Simulation summary

[r2SCAN ΔSCF on r2SCAN+rVV10 geometries] bare Ir(111), surface Ir atom (bonded to 9 Ir, and to Cl and W of the adsorbate; 0.1 Å above the adsorbate-free surface's top heavy atom; one of 2 alike) beside intact adsorbed WCl5, coverage 0.98 per nm² (remark: its lab check passed, but had no case like this): Ir 4f7/2 binding energy (referenced to the Fermi level, calibrated to one measured line) = 60.61 eV, Ir 4f7/2 chemical shift referenced to the substrate's own Ir 4f7/2 line = -0.20 eV, ΔBE_initial(Ir 4f7/2) vs. substrate peak = -0.36 eV, Ir 4f7/2 XPS shift due to final-state effects, measured from the substrate's own peak = 0.16 eV